Simulation summary

At the harmonic transition-state theory on optB88-vdW//rev-vdW-DF2 level, HCOOH* → COOH* + H* on Ru(0001) precovered with 5.9 CH3/nm² (1.02 nm² surface supercell) (remark: the same calculation in rev-vdW-DF2 missed its lab check on clean surfaces' barriers; any barrier to entering the layer is left out) shows a log10 of the reactive sticking coefficient at 300 °C, neglecting site blocking by the layer of -0.6.
At the harmonic transition-state theory on optB88-vdW//rev-vdW-DF2 level, the reaction Mo((CH3)3CN)2Cl2* → Mo((CH3)3CN)Cl2* + (CH3)3CN* on Mo(110) precovered with 2.3 (CH3)3CN per nm² (1.75 nm² surface supercell) (remark: the same calculation in rev-vdW-DF2 missed its lab check on clean surfaces' barriers; the barrier may be too high, as the path starts above the reactants' lowest state; may be too fast, as any rise to the separated fragments isn't counted) shows a log10 of the reactive sticking coefficient at 300 °C, neglecting site blocking by the layer of 0.0.
According to harmonic transition-state theory on optB88-vdW//rev-vdW-DF2, the reaction Rh(cod)(Cp)* → Rh(Cp)* + cod* on Rh(111) precovered with 10.2 H per nm² (1.57 nm² cell, cod: 1,5-cyclooctadiene) (remark: the same calculation in rev-vdW-DF2 missed its lab check on clean surfaces' barriers; any barrier to entering the layer is left out; DFT didn't follow the whole path; may be too fast, as any rise to the separated fragments isn't counted) has a log10 of the reactive sticking coefficient at 300 °C, neglecting site blocking by the layer of -4.8.
According to harmonic transition-state theory on optB88-vdW//rev-vdW-DF2, the reaction HCOOH* → COOH* + H* on Ir(111) precovered with 1.9 (EtCp) per nm² (1.61 nm² cell) (remark: the same calculation in rev-vdW-DF2 missed its lab check on clean surfaces' barriers; any barrier to entering the layer is left out) has a log10 of the reactive sticking coefficient at 300 °C, neglecting site blocking by the layer of -3.4.